Calculated properties

A neutral Al-on-Cu antisite in AlCu [C2/m] (36-atom cell) was studied in r2SCAN (remark: doubtful), where its electronic DOS in a window of about ±0.4 eV centered on the Fermi energy equals 0.316 states/eV per atom. Within PBEsol, a 2D slab of Hf2TiS6 is found to have a VBM depth below vacuum of 6.1 eV. Within LDA, the (001) baddeleyite-type TaNO surface (film thickness 10.3 Å) is found to have an electron affinity (EA) of 5.4 eV. the (101) PdPb2 surface [I4/mcm, no. 140] (film thickness 4.4 Å) was studied in PBEsol, where its mean distance to the closest neighbouring atom equals 2.783 Å, its vertical distance between the film's topmost and bottommost nuclei equals 3.035 Å and its minimum distance between any two atoms equals 2.768 Å.